Simulation summary

LiBaSb (space group P63/mmc) by r2SCAN => calculated E_gap 1.1 eV
ScGaZnO4 (space group R3m), -0.75% biaxial strain in the (0001) plane by r²SCAN+D3(BJ)-ATM => calculated E_gap 2.9 eV
Cu2CaGeTe4 (space group I-42m), -1.6% biaxial strain in the (100) plane by HSE03 => calculated E_gap 1.2 eV
MgCu2Zn4 (space group I4/mmm) by HSE06 => calculated E_gap 0.0 eV
hexagonal InGaO3 by HSE06 => calculated E_gap 3.3 eV [experiment: InGaO3 (β-Ga2O3 type, C2/m): band gap 3.3 eV (approximate)]
La2NiAg (space group R3m) by vdW-DF => calculated E_gap 0.0 eV
CsRb2NbSe3Te (space group Cm), +3% uniaxial strain along [010] by HISS => calculated E_gap 2.9 eV
ordered InAs0.25P0.25Sb0.5 (space group Cm) by HSE06 => calculated E_gap 0.3 eV